DFT results

Q: What does optB88-vdW//r2SCAN+rVV10 give for tricarbonyl(trimethylenemethane)ruthenium adsorbed on low-cristobalite SiO2(101) carrying 4.9 surface-bound OCH3 species per nm² (surface cell area 1.63 nm²) (remark: not checked against measurements)?
A: The molecular adsorption energy (negative if bound) is -0.66 eV.

Q: What does r2SCAN+rVV10 give for tetrakis(ethylmethylamido)hafnium adsorbed on bare W-terminated WC(0001) (surface cell area 0.88 nm²) (remark: not checked against measurements; a lower, reacted state exists; crowded by its periodic images)?
A: The molecular adsorption energy (negative if bound) is -3.94 eV.

Q: What does optB88-vdW//r2SCAN+rVV10 give for HfCl4 adsorbed on a full inhibitor layer of pyridine (bound by pyridine → pyridine*; 1.9 per nm²) on model Ru native oxide: disordered RuO2 overlayer on Ru(0001), 3.8 OH per nm² (surface cell area 1.57 nm²) (remark: not checked against measurements; its electronic state is in doubt; one patch of a glass that a learned potential made; the reference layer relaxed to a lower form)?
A: The molecular adsorption energy (negative if bound) is -2.78 eV.

Q: What does r2SCAN+rVV10 give for SiH3Cl adsorbed on Si0.5Ge0.5(100)-(2×1), with one Cl on each dimer atom (1.22 nm² cell) (remark: not checked against measurements; one random arrangement of the alloy)?
A: The molecular adsorption energy (negative if bound) is -0.20 eV.

Q: What does HSE06-D3(BJ)//r2SCAN+rVV10 give for bis(1-dimethylamino-2-propoxo)copper adsorbed on a-Si3N4 with 4.3 NH2/nm² and 4.3 NH/nm² (surface cell area 2.33 nm²) (remark: not checked against measurements; one patch of a glass that a learned potential made; the slab has a lower form)?
A: The molecular adsorption energy (negative if bound) is -1.47 eV.

Task: estimate the r2SCAN+rVV10 result for tetrakis(dimethylamido)hafnium adsorbed on a full inhibitor layer of aniline (bound by aniline → C6H6N* + H*; 2.7 per nm²) on bare (010) surface plane of NiSi (Pnma indexing, shortest cell edge along b) (surface cell area 1.13 nm²) (remark: not checked against measurements; the slab has a lower form).
Answer: molecular adsorption energy (negative if bound) -1.06 eV

Task: estimate the optB88-vdW//r2SCAN+rVV10 result for WOCl4 adsorbed on a full inhibitor layer of butanethiol (bound by BuSH → C4H9S* + ½ H2; 6.1 per nm²), less one molecule per cell, on pristine W(110) (surface cell area 1.48 nm²) (remark: not checked against measurements; it binds more strongly between the inhibitors; the adsorbed precursor is ionized, so this holds only at about one per cell; the reference layer relaxed to a lower form).
Answer: molecular adsorption energy (negative if bound) -1.75 eV

Q: What does r2SCAN+rVV10 give for MoO2Cl2 adsorbed on a full inhibitor layer of trimethoxy(phenyl)silane (bound by SiPh(OMe)3 + H* → SiC8H11O2* + CH4O; 1.8 per nm²) on amorphous Al2O3 surface bearing 7.2 OH groups per nm² (surface cell area 1.11 nm²) (remark: not checked against measurements; one patch of a glass that a learned potential made; the slab has a lower form)?
A: The molecular adsorption energy (negative if bound) is -0.85 eV.

Q: What does rev-vdW-DF2//r2SCAN+rVV10 give for bis(1-dimethylamino-2-propoxo)copper adsorbed on pristine (100) surface of TiN (surface cell area 1.78 nm²) (remark: not checked against measurements; the adsorbed molecule has a nearly broken bond)?
A: The molecular adsorption energy (negative if bound) is -4.01 eV.

Task: estimate the optB88-vdW//r2SCAN+rVV10 result for tetrakis(dimethylamido)hafnium adsorbed on a full inhibitor layer of acetic acid (bound by AcOH + OH* → C2H3O2* + H2O; 5.6 per nm²), less one molecule per cell, on Cu2O(100) with 5.6 bridging OH/nm² (model of native copper oxide) (surface cell area 1.43 nm²) (remark: not checked against measurements).
Answer: molecular adsorption energy (negative if bound) -0.79 eV

Task: estimate the r2SCAN+rVV10 result for tetrakis(dimethylamido)hafnium adsorbed on a full inhibitor layer of phenylphosphonic acid (bound by PhPO3H2 + OH* → PC6H5O3* + H* + H2O; 3.3 per nm²), less one molecule per cell, on amorphous HfO2 surface bearing 6.7 OH groups per nm² (surface cell area 1.19 nm²) (remark: not checked against measurements; one patch of a glass that a learned potential made).
Answer: molecular adsorption energy (negative if bound) -1.03 eV

Task: estimate the r2SCAN+rVV10 result for bis(cyclopentadienyl)cobalt adsorbed on a full inhibitor layer of acetic acid (bound by AcOH → C2H3O2* + ½ H2; 7.6 per nm²), less one molecule per cell, on pristine Ru(0001) (surface cell area 1.57 nm²) (remark: not checked against measurements).
Answer: molecular adsorption energy (negative if bound) -0.45 eV

Q: What does r2SCAN+rVV10 give for bis(ethylcyclopentadienyl)ruthenium adsorbed on OH-terminated hexagonal La2O3(0001) at a coverage of 10.0 OH nm⁻² (surface cell area 1.20 nm²) (remark: not checked against measurements; the slab has a lower form; the surface has many forms, and lower ones may exist)?
A: The molecular adsorption energy (negative if bound) is -1.00 eV.

Task: estimate the optB88-vdW//r2SCAN+rVV10 result for bis(ethylcyclopentadienyl)ruthenium adsorbed on a full inhibitor layer of 3-hexyne (bound by hexyne + H* → C6H11*; 2.8 per nm²), less one molecule per cell, on w-CoO(0001) with a bridging OH density of 5.7 × 10¹⁴ cm⁻² (Co native oxide model) (surface cell area 1.40 nm²) (remark: not checked against measurements; this method nearly closes the oxide's gap).
Answer: molecular adsorption energy (negative if bound) -1.17 eV

Task: estimate the optB88-vdW//r2SCAN+rVV10 result for tetrakis(dimethylamido)hafnium adsorbed on a full inhibitor layer of bis(dimethylamino)dimethylsilane (bound by SiMe2(NMe2)2 → SiC4H12N* + C2H6N*; 1.3 per nm²) on bare cubic TaN(100), distorted (1.54 nm² cell) (remark: not checked against measurements; its electronic state is in doubt; the ideal slab's distortion is peculiar to this cell).
Answer: molecular adsorption energy (negative if bound) -1.04 eV

Q: What does HSE06-D3(BJ)//r2SCAN+rVV10 give for tricarbonyl(2,3-dimethylbutadiene)ruthenium adsorbed on amorphous InGaZnO4 surface bearing 6.9 OH groups per nm² (surface cell area 1.16 nm²) (remark: not checked against measurements; one patch of a glass that a learned potential made; the slab has a lower form)?
A: The molecular adsorption energy (negative if bound) is -0.96 eV.

Task: estimate the rev-vdW-DF2//r2SCAN+rVV10 result for tricarbonyl(trimethylenemethane)ruthenium adsorbed on clean CoSi2(111) surface with Si-Co-Si trilayer termination (surface cell area 1.10 nm²) (remark: not checked against measurements; a lower, reacted state exists; includes a rearrangement of the surface; the adsorbed molecule has a nearly broken bond).
Answer: molecular adsorption energy (negative if bound) -2.51 eV

Q: What does optB88-vdW//r2SCAN+rVV10 give for H2 adsorbed on amorphous WO3 with 4.1 OH per nm² (a model of tungsten's native oxide), carrying the product of O-H* + Ru(EtCp)(NC4H4) → O-Ru(EtCp)* + pyrrole (surface cell area 1.46 nm²) (remark: not checked against measurements; includes a rearrangement of the surface; one patch of a glass that a learned potential made; the reference surface relaxed to a lower form)?
A: The molecular adsorption energy (negative if bound) is -0.39 eV.

Task: estimate the rev-vdW-DF2//r2SCAN+rVV10 result for tricarbonyl(trimethylenemethane)ruthenium adsorbed on half-monolayer Cl adsorbed in the fourfold hollows of Cu(100) (c(2×2) overlayer) (surface cell area 1.01 nm²) (remark: not checked against measurements).
Answer: molecular adsorption energy (negative if bound) -0.38 eV

Q: What does HSE06-D3(BJ)//r2SCAN+rVV10 give for SiCl4 adsorbed on Ge(100)-(2×1):H with one H per dimer atom (surface cell area 1.28 nm²) (remark: not checked against measurements)?
A: The molecular adsorption energy (negative if bound) is -0.50 eV.

Q: What does rev-vdW-DF2//r2SCAN+rVV10 give for H2 adsorbed on a full inhibitor layer of butanoic acid (bound by nPrCOOH → C4H7O* + O* + ½ H2; 3.9 per nm²) on pristine Mo(110) (surface cell area 1.54 nm²) (remark: r2SCAN+rVV10 missed its lab check on layers' densities and losses)?
A: The molecular adsorption energy (negative if bound) is 0.05 eV.

Q: What does r2SCAN+rVV10 give for MoCl5 adsorbed on a full inhibitor layer of butylphosphonic acid (bound by BuPO3H2 → PC4H10O3* + ½ H2; 5.4 per nm²) on pristine Co(0001) (surface cell area 1.47 nm²) (remark: not checked against measurements; the adsorbed precursor is ionized, so this holds only at about one per cell)?
A: The molecular adsorption energy (negative if bound) is -0.99 eV.

Task: estimate the rev-vdW-DF2//r2SCAN+rVV10 result for H2 adsorbed on a full inhibitor layer of bis(dimethylamino)dimethylsilane (bound by SiMe2(NMe2)2 → SiC4H12N* + C2H6N*; 1.3 per nm²) on bare C54-TiSi2(001) (1.57 nm² cell) (remark: r2SCAN+rVV10 missed its lab check on layers' densities and losses; the slab has a lower form).
Answer: molecular adsorption energy (negative if bound) -0.27 eV

Task: estimate the optB88-vdW//r2SCAN+rVV10 result for bis(ethylcyclopentadienyl)ruthenium adsorbed on a full inhibitor layer of butylphosphonic acid (bound by BuPO3H2 + OH* → PC4H10O3* + H2O; 3.4 per nm²) on Mo native oxide, modeled as a-MoO3 with 4.1 OH/nm² (surface cell area 1.46 nm²) (remark: not checked against measurements; one patch of a glass that a learned potential made).
Answer: molecular adsorption energy (negative if bound) -1.06 eV

Task: estimate the rev-vdW-DF2//r2SCAN+rVV10 result for MoCl5 adsorbed on a full inhibitor layer of butanethiol (bound by BuSH → C4H9S* + ½ H2; 6.5 per nm²) on pristine (110) surface of NiAl (surface cell area 0.92 nm²) (remark: not checked against measurements; the adsorbed precursor is ionized, so this holds only at about one per cell).
Answer: molecular adsorption energy (negative if bound) -1.04 eV

Task: estimate the r2SCAN+rVV10 result for bis(cyclopentadienyl)ruthenium adsorbed on wurtzite-phase ZnO(0001) hydroxylated to a coverage of 5.6 bridge-bonded OH per nm² (surface cell area 1.08 nm²) (remark: not checked against measurements; the polar slab has an unscreened field).
Answer: molecular adsorption energy (negative if bound) -0.81 eV